Computed values

Task: estimate the r2SCAN+U result for monoclinic AlVO<sub>3</sub> in P2<sub>1</sub>/m, No. 11.
Answer: average frequency weighted by the Al partial VDOS 456 1/cm, average frequency weighted by the V partial VDOS 302 1/cm and average frequency weighted by the O partial VDOS 501 1/cm